Simulation summary

monoclinic HfO$_2$, H–Nb complex (H$_{\mathrm{i}}$–Nb$_{\mathrm{Hf}}$), spin-polarized, total moment 1 μB at charge state -1 and 2 μB at charge state -2, not the lowest-energy structure but a metastable one at charge state -1
functional: HSE06
remark: the pair isn't bound at some charges
mass-weighted displacement ΔQ between the charge states (-1/-2): 1.62 amu^½ Å
largest displacement of an atom between the charge states (-1/-2): 0.13 Å

diamond cubic Si in Fd-3m, S on Si's site next to Te on Si's site, net spin 1 μB at charge +1 and 0 μB at charge 0
functional: r2SCAN
remark: depends on the cell's size
mass-weighted displacement ΔQ between the charge states (+1/0): 0.45 amu^½ Å
largest displacement of an atom between the charge states (+1/0): 0.03 Å